{"compound": "NaLiS2", "space_group": "P3m1", "system": "+0.5% biaxial strain in the (0001) plane", "method": "PBEsol", "volume per atom [Å3/atom]": 19.1}